CdSr3Ba2O6 in Pmm2 was studied in PBEsol, where its mean separation ⟨d⟩ between barium and its 6 closest neighbors equals 2.664 Å.

The (11-20) facet of Ti2C (dititanium carbide) in R-3m (7.7 Å thick layer) was studied in LDA, where its E_surf equals 3.48 J m⁻².

Within PBE, CaSc2CO2 in I4/mmm is found to have a formation energy from the elements of -2.00 eV per atom.

Within MACE-MPA-0 (machine-learned potential), the (100) facet of WTi in P2_1/m (10.9 Å thick layer) is found to have an E_surf of 2.42 J m⁻².